Calculated properties

| compound | symmetry | system | functional | remark | result |
|---|---|---|---|---|---|
| InGaZnO4 (indium gallium zinc oxide) | P2/m, #10 | S_{O} defect, with its cations ordered, on the O site with 1 Ga + 3 In neighbours at a mean 2.15 Å, net spin 1 μB at charge +5 and 0 μB at charge +4, in a metastable form at charge +4 | DFT (r2SCAN) | it has rearranged away from the named sites; one charge is never the lowest (negative U); an unsure charge correction; one charge would lose its carrier to a band; such barriers missed their lab check, and real ones can be far lower | height of the crossing point above the initial-state minimum in the configuration coordinate diagram, hole capture at q = +4 0.69 eV |
| HfO2 | Pca21 | Si on Hf's site next to interstitial O, in its lowest form at each charge | hybrid DFT (HSE06) | the supercell may bias an open shell's anisotropy; not checked against measurements | formation enthalpy change ΔH_f of the defect (q = +1, E_F = E_VBM) at -1.5% hydrostatic volumetric strain 101 meV; formation enthalpy change ΔH_f of the defect (q = +1, E_F = E_VBM) at +1.5% hydrostatic volumetric strain -122 meV; change in defect formation energy at -2% biaxial strain in the (001) plane for charge state +1, with the Fermi level at the VBM 374 meV; change in defect formation energy at +2% biaxial strain in the (001) plane for charge state +1, with the Fermi level at the VBM -504 meV; ΔE^f (q = +1, E_F = E_v, σ ∥ [100], ε = -1%) 107 meV; ΔE^f (q = +1, E_F = E_v, σ ∥ [100], ε = +1%) -129 meV |
| Co substituting for one Ta atom in the first layer of the Ta(110) surface | - | - | rev-vdW-DF2 | this method missed its lab check on pure metals; a lower magnetic state may have been missed | energy change on replacing one Ta with Co (solid Ta and ferromagnetic solid Co reservoirs) -0.25 eV |
| Cu at the coincidence interface of Mo(001) with TiN(001) | - | one solute atom per 0.79 nm², matched at 8:9 surface cells, rotated by 45°, TiN strained by -0.7% and -0.7% | RPBE | the same calculation in r2SCAN missed its lab check; an idealized interface, with no sites tried inside the TiN | effect of solute on work of separation, per solute atom, Rice-Wang (positive = cohesion-enhancing, negative = embrittling), Mo-side fracture surface carrying the solute 0.55 eV |
| amorphous Si3N4 with 4.3 NH2 and 4.3 NH per nm² | - | TiBr4 adsorbed, 1.16 nm² cell | transition-state theory on HSE06-D3(BJ)//r²SCAN+rVV10 | not checked against measurements; includes a surface proton's move; one patch of a glass that a learned potential made; the slab has a lower form | Arrhenius activation energy E_a,des for desorption of the intact molecule, T = 250 °C 2.12 eV; log10 of the rate coefficient for molecular desorption in s⁻¹ at 150 °C -7.6; log10 of the rate coefficient for molecular desorption in s⁻¹ at 250 °C -2.7; log10 of the rate coefficient for molecular desorption in s⁻¹ at 350 °C 0.6; log10 of the rate coefficient for molecular desorption in s⁻¹ at 450 °C 2.9 |
| CH2C(N)CH2O* + O* -> CH2C(N)CHO* + OH* on Cu (111) | - | - | optB88-vdW//rev-vdW-DF2 | not checked against measurements | reaction energy for separately adsorbed reactants and products -0.57 eV |
| gaseous ZrCpH2⁺ | - | cation of: (cyclopentadienyl)dihydridozirconium | ωB97M-V//ωB97X-D3(BJ) | - | spin degeneracy of the electronic ground state 1 |
| gaseous MoClF4 | - | - | ωB97M-V//ωB97X-D3(BJ) | - | ground-state spin degeneracy 2S+1 2 |
| amorphous In-Ga-Zn oxide (In:Ga:Zn = 3:1:2) | - | O atom (bonded to 2 In and 1 Ga; 3.81 Å from the defect) at an O vacancy (charge +2; the missing O was bonded to 2 In and 1 Ga; nearest metals Ga at 2.4 Å, In at 2.6 Å, Ga at 3.2 Å, In at 3.3 Å and Zn at 3.4 Å) | DFT (r2SCAN) | not checked against measurements; a learned potential made the glass; without the cell's charged background, about 0.2 eV higher per unit of positive charge; with the core hole its sign may differ | ΔE_B(O 1s, initial state) with respect to the pristine-film O average 0.16 eV; initial-state contribution to the O 1s binding energy shift, referenced to the same atom with no defect present 0.08 eV |
| dissociation of adsorbed CH3NH2 to adsorbed CH3 and NH2 on Si-terminated TiSi(210) (lattice constants b < c < a) | - | - | r²SCAN+rVV10//rev-vdW-DF2 | the same calculation in rev-vdW-DF2 missed its lab check | E_a from the adsorbed reactant 2.27 eV; apparent activation energy relative to the gas-phase reactant 0.79 eV |
| amorphous Ga2O3 | - | Ga atom (with a share of the trapped electrons; neighbours O at 1.95, 1.95, 2.04 and 2.05 Å; nearest metal Ga at 2.42 Å; 2.61 Å from the defect) at interstitial H (charge -1; as a hydroxyl; nearest metals Ga at 2.6 Å, Ga at 2.6 Å, Ga at 2.8 Å, Ga at 2.9 Å and Ga at 3.1 Å) | HSE06 ΔSCF on r²SCAN geometries | not checked against measurements; a learned potential made the glass; metals trap two of the electrons, and in HSE06 such forms are almost never as stable as charge +1; includes a lasting rearrangement of the glass; without the cell's charged background, about 0.2 eV higher per unit of positive charge | Ga 2p XPS binding energy shift vs. the mean over Ga atoms in the defect-free film -0.78 eV |
| Si32P4O74 model of phosphosilicate glass with one phosphorus atom per eight silicon atoms | - | reaction Si-O + HBr → Si-Br + H-O of one molecule with one Si-O bond, at one 1.62 Å bond picked as typical, with the attacked Si bonded to 4 O, and the leaving O to 2 Si at an angle of 148° to the bond | rev-vdW-DF2 on r²SCAN+rVV10 geometries | barely checked against measurements; the glass is a bond-switching model; probably about 0.2 eV too low, to judge by coupled cluster on molecules | TS energy (relative to the isolated molecule and bare glass) 1.85 eV; E_act with respect to the molecule's most favorable state next to the bond 0.85 eV |
| 1L H-MoSTe (S-Mo-Te, S side down) on 1L MoSe2 in the AbA BaB configuration | - | sites lettered from the bottom, anions in capitals, strained to a common lattice | r²SCAN+rVV10 | not checked against measurements | zone-center VBM energy with the top-side vacuum level set to zero -3.897 eV; fraction of the VBM probability density in layer 1 from the bottom 59 %; fraction of the VBM probability density in layer 2 from the bottom 41 %; CBM energy at 0.56 of the distance from Γ to K, referenced to the top-surface vacuum level -3.338 eV; layer 1 character of the conduction-band minimum (bottom layer = 1) 3 %; layer 2 character of the conduction-band minimum (bottom layer = 1) 97 % |
| substrate-free Hf0.5Zr0.5O2 film with a thickness of 8 cation layers, cut parallel to the (011) plane of the polar Pca21 crystal | - | polar axis c, Hf and Zr in alternate planes, at -1.5% biaxial strain, with 1 × (OH⁻ added on the positive face and H⁺ added on the negative face) per 36 Å² cell | r²SCAN+rVV10 | not checked against measurements | average Bader charge on the cations of cation plane 7, counting from the surface with positive polarization charge 2.68 e; average Bader charge on the cations of cation plane 8, counting from the surface with positive polarization charge 2.62 e |
| gaseous Ge(O)H⁻ | - | anion of: hydridooxogermanium | ωB97M-V//ωB97X-D3(BJ) | - | spin degeneracy of the electronic ground state 1 |
| clean Si(100)-p(2×2) with buckled dimers | - | surface Si atom (bonded to 3 Si; 0.7 Å below the surface's top heavy atom; one of 4 alike) | HSE06 ΔSCF on r²SCAN+rVV10 geometries | less sure, as electrons probably drifted into a level that the hole pulls down | Si 2p3/2 photoelectron peak position on a vacuum-referenced binding-energy scale calibrated with one experimental line 104.65 eV; Si 2p3/2 chemical shift referenced to the substrate's own Si 2p3/2 line 0.36 eV |